Calculated properties

Calculations on magnesiocoulsonite (MgV$_{2}$O$_{4}$) (+1.6% strain along [001], no Poisson relaxation) with PBEsol (remark: not the ground state; without LO-TO splitting) yield a highest zone-center phonon of 658 cm-1.
Calculations on γ′-trinickel aluminide (+3.6% isotropic strain within the (110) plane) with SevenNet-l3i5 (machine-learned potential) (remark: without LO-TO splitting) yield a highest zone-center phonon of 322 cm-1.
Calculations on Be2Cd2S3Te in R3m with r2SCAN (remark: without LO-TO splitting) yield a highest zone-center phonon of 600 cm-1.
Calculations on TaPd$_{5}$ in Cmmm with r2SCAN (remark: without LO-TO splitting) yield a highest zone-center phonon of 215 cm-1.
Calculations on Hg$_{2}$PtCu$_{3}$ in P$\bar{3}$m1 with HSEsol+SOC (remark: without LO-TO splitting) yield a highest zone-center phonon of 181 cm-1.
With MACE-MPA-0 (machine-learned potential), we obtain for Y$_{2}$ScAu$_{3}$O$_{6}$ in C2/m (remark: without LO-TO splitting) a highest zone-center phonon of 604 cm-1.
Calculations on BaMgCu in P$\bar{6}$m2 with BLYP (remark: without LO-TO splitting) yield a highest zone-center phonon of 205 cm-1.
With PET-OMAD-S (machine-learned potential), we obtain for La$_{2}$Ge$_{2}$S in R$\bar{3}$m (remark: without LO-TO splitting) a highest zone-center phonon of 213 cm-1.